Pd₅Sn₇ [I4mm] / r²SCAN / DOS at the Fermi level: 0.32 per eV per atom
Y₄Ag₃Zn [Pmm2] / r²SCAN / DOS at the Fermi level: 0.91 per eV per atom
Sc₂Cu₄Be₃ [Fmmm] / r²SCAN / DOS at the Fermi level: 0.51 per eV per atom
YNiP2 [I-4m2] / r²SCAN / DOS at the Fermi level: 0.31 per eV per atom